Computed values

Calculations on SnPbGe5Se5Te2 (space group Imm2) with DFT-r2SCAN (remark: doubtful: the cell and its end members may not have kept one structure) yield a Sn2Ge5Se5Te2–Pb2Ge5Se5Te2 mixing energy (Imm2 endmembers as reference) of -0.823 meV per atom.